DFT results

formula, space group, functional, magnetic moment [μB/atom]
UFrCl5, C2/m, r²SCAN+U, 0.00